Calculated properties

When the etch step (*Si)(*SiH)2SiF + F2(g) → (*SiH)2SiF2 + *SiF (F2 breaking the Si-Si back bond) on (110) surface of silicon with every outermost atom terminated by a single hydrogen atom (simulation box with 1.25 nm² in-plane area) is calculated with r2SCAN+rVV10, the ΔZPE_rxn (separated reactants → product) is 0.08 eV.

When the reaction H(g) + H* → H2(g) (abstraction by a radical) at a surface Ge atom next to Si on Si(001)-2x1:H (slab model with a 2.36 nm² lateral cell) is calculated with r2SCAN+rVV10, the ΔZPE of reaction (separated reactants → separated products) is 0.07 eV.

When the reaction O-SiH(NMe2)2* + OH → O-Si(NMe2)2* + H2O (hydrogen abstraction by a radical; following O-H* + SiH(NMe2)3 → O-SiH(NMe2)2* + HNMe2; the grafted Si is bonded to one O of the surface) on (101) surface of α-cristobalite SiO2 with 4.9 Q³ silanols per nm² (simulation box cross-sectional area: 1.63 nm2) is calculated with r2SCAN+rVV10, the ΔZPE (separated reactants → separated products) is 0.09 eV.